Computed values

rVV10 run on Zr2GeSi3O12 (P2) (remark: doubtful: it includes the strain energy of another functional's geometry) finished: energy of mixing from GeSiO4 and ZrSiO4 in the P2 structure = -34.40 meV/atom